DFT results

beta-trisilicon tetranitride (P63/m), interstitial C (C_i), total magnetic moment 0 μB for q = +4 and 1 μB for q = +3 | HSE (remark: an unsure charge correction; such values missed their lab check) | FWHM at 0 K of the luminescence from electron capture by a centre of charge +4 0.63 eV
baddeleyite-type hafnium dioxide, Zr-H pair (Zr_Hf–H_i), total spin moment of 1 μB in the 0 charge state and 0 μB in the -1 charge state, with a metastable structure in the 0 charge state | HSE (remark: one charge is never the lowest (negative U); the host also self-traps holes; such values missed their lab check) | FWHM at 0 K of the luminescence from hole capture by a centre of charge -1 0.57 eV
4H-carborundum, Ti-vacancy pair (TiSi–VC), hk configuration, C(h) and Si(k) sites, total magnetic moment 0 μ_B for q = 0 and 1 μ_B for q = -1 | HISS (remark: the spin is unsure; a lower electronic state was found; such values missed their lab check) | FWHM at 0 K of the luminescence from electron capture by a centre of charge 0 0.40 eV | FWHM at 0 K of the luminescence from hole capture by a centre of charge -1 0.41 eV
zinc-blende Si0.5Ge0.5, B-vacancy pair (BGe–VSi), atomically ordered alloy, net magnetization 2 μB/cell (q = -1), 1 μB/cell (q = -2) | HISS (remark: the spin is unsure; the pair isn't bound at some charges; such values missed their lab check) | FWHM at 0 K of the luminescence from hole capture by a centre of charge -2 0.13 eV